DFT results

Q: What does r2SCAN give for VCoCuAl (space group F-43m)?
A: The CIELAB lightness L* is 74, the CIELAB a* (+ red, − green) is 1, the CIELAB yellow-blue coordinate b* is -5 and the colour coordinate C* (CIELAB) is 5.

Q: What does r2SCAN give for HfPtAl5 (space group P4/mmm)?
A: The CIELAB lightness L* is 78, the CIELAB a* (+ red, − green) is 3, the CIELAB yellow-blue coordinate b* is 2 and the colour coordinate C* (CIELAB) is 4.

Q: What does r2SCAN give for La4Cu3O4Se4 (space group I-42m)?
A: The CIELAB lightness L* is 51, the CIELAB a* (+ red, − green) is 1, the CIELAB yellow-blue coordinate b* is -7 and the colour coordinate C* (CIELAB) is 7.

Task: estimate the r2SCAN result for Ti5In2Sb (space group I4/mmm).
Answer: CIELAB lightness L* 78, CIELAB a* (+ red, − green) 3, CIELAB yellow-blue coordinate b* 4 and colour coordinate C* (CIELAB) 5

Q: What does r2SCAN give for YScMg6 (space group P4/mmm)?
A: The CIELAB lightness L* is 82, the CIELAB a* (+ red, − green) is 0.00, the CIELAB yellow-blue coordinate b* is 5 and the colour coordinate C* (CIELAB) is 5.

Q: What does r2SCAN give for Zr4Au2In5 (space group P2/m)?
A: The CIELAB lightness L* is 77, the CIELAB a* (+ red, − green) is 1, the CIELAB yellow-blue coordinate b* is 1 and the colour coordinate C* (CIELAB) is 2.

Task: estimate the r2SCAN result for Ba2Cu7Al12 (space group P-6).
Answer: CIELAB lightness L* 85, CIELAB a* (+ red, − green) 0.00, CIELAB yellow-blue coordinate b* -2 and colour coordinate C* (CIELAB) 2

Task: estimate the r2SCAN+rVV10 result for YInPo2 (space group R-3m).
Answer: CIELAB lightness L* 73, CIELAB a* (+ red, − green) -3, CIELAB yellow-blue coordinate b* -6 and colour coordinate C* (CIELAB) 6

Q: What does r2SCAN give for Y6Mg23Ru (space group Fm-3m)?
A: The CIELAB lightness L* is 87, the CIELAB a* (+ red, − green) is -1, the CIELAB yellow-blue coordinate b* is 1 and the colour coordinate C* (CIELAB) is 1.

Q: What does r2SCAN give for Sc3TaN4 (space group Cmmm)?
A: The CIELAB lightness L* is 73, the CIELAB a* (+ red, − green) is 25, the CIELAB yellow-blue coordinate b* is 55 and the colour coordinate C* (CIELAB) is 61.

Task: estimate the r2SCAN result for Mn6ZnGe6 (space group P6/mmm).
Answer: CIELAB lightness L* 79, CIELAB a* (+ red, − green) -2, CIELAB yellow-blue coordinate b* 2 and colour coordinate C* (CIELAB) 3

Q: What does r2SCAN give for MgPd4Zn2Sn (space group P4/mmm)?
A: The CIELAB lightness L* is 78, the CIELAB a* (+ red, − green) is 9, the CIELAB yellow-blue coordinate b* is 18 and the colour coordinate C* (CIELAB) is 20.

Task: estimate the r2SCAN result for TaMnRuSi (space group F-43m).
Answer: CIELAB lightness L* 79, CIELAB a* (+ red, − green) -1, CIELAB yellow-blue coordinate b* 0.00 and colour coordinate C* (CIELAB) 1

Q: What does r2SCAN give for Mg6In5Ge (space group P2/m)?
A: The CIELAB lightness L* is 90, the CIELAB a* (+ red, − green) is -4, the CIELAB yellow-blue coordinate b* is -2 and the colour coordinate C* (CIELAB) is 4.

Q: What does r2SCAN+rVV10 give for Sn6As2Te3S (space group C2/m)?
A: The CIELAB lightness L* is 88, the CIELAB a* (+ red, − green) is 0.00, the CIELAB yellow-blue coordinate b* is 2 and the colour coordinate C* (CIELAB) is 2.

Q: What does r2SCAN give for Ca2RhPt2 (space group Immm)?
A: The CIELAB lightness L* is 76, the CIELAB a* (+ red, − green) is 1, the CIELAB yellow-blue coordinate b* is -1 and the colour coordinate C* (CIELAB) is 2.

Q: What does r2SCAN give for ZrTi2Ir2In3 (space group Amm2)?
A: The CIELAB lightness L* is 79, the CIELAB a* (+ red, − green) is 2, the CIELAB yellow-blue coordinate b* is 2 and the colour coordinate C* (CIELAB) is 3.

Task: estimate the r2SCAN result for YRuSb2 (space group P4/nmm).
Answer: CIELAB lightness L* 78, CIELAB a* (+ red, − green) 1, CIELAB yellow-blue coordinate b* 5 and colour coordinate C* (CIELAB) 5

Task: estimate the r2SCAN result for ScZr5N4 (space group C2/m).
Answer: CIELAB lightness L* 75, CIELAB a* (+ red, − green) -2, CIELAB yellow-blue coordinate b* 7 and colour coordinate C* (CIELAB) 7

Task: estimate the r2SCAN result for Sc5CO5 (space group C2/m).
Answer: CIELAB lightness L* 41, CIELAB a* (+ red, − green) -3, CIELAB yellow-blue coordinate b* -15 and colour coordinate C* (CIELAB) 16

Q: What does r2SCAN+rVV10 give for SrCrC (space group P4/nmm)?
A: The CIELAB lightness L* is 63, the CIELAB a* (+ red, − green) is 4, the CIELAB yellow-blue coordinate b* is 7 and the colour coordinate C* (CIELAB) is 8.

Q: What does r2SCAN give for CaPt2Si (space group Pnma)?
A: The CIELAB lightness L* is 74, the CIELAB a* (+ red, − green) is 1, the CIELAB yellow-blue coordinate b* is 0.00 and the colour coordinate C* (CIELAB) is 1.

Q: What does r2SCAN give for YPd2Zn10 (space group Fmmm)?
A: The CIELAB lightness L* is 83, the CIELAB a* (+ red, − green) is 4, the CIELAB yellow-blue coordinate b* is 7 and the colour coordinate C* (CIELAB) is 8.

Q: What does r2SCAN give for Sr2Pd4Ga3Ge (space group P-4m2)?
A: The CIELAB lightness L* is 87, the CIELAB a* (+ red, − green) is -3, the CIELAB yellow-blue coordinate b* is 13 and the colour coordinate C* (CIELAB) is 14.